Computed values

Compound	System	Method	Remark	Interaction potential at an internuclear distance of 0.25 Å [eV]	Interaction potential at an internuclear distance of 0.3 Å [eV]	Interaction potential at an internuclear distance of 0.35 Å [eV]	Interaction potential at an internuclear distance of 0.4 Å [eV]	Interaction potential at an internuclear distance of 0.45 Å [eV]	Interaction potential at an internuclear distance of 0.5 Å [eV]
pair of neutral Ti and I atoms in vacuum	lowest electronic state found, relative to the separate atoms	scalar-relativistic ωB97M-V	not checked against measurements	11742.5	7558.4	5106.3	3592.3	2614.4	1938.8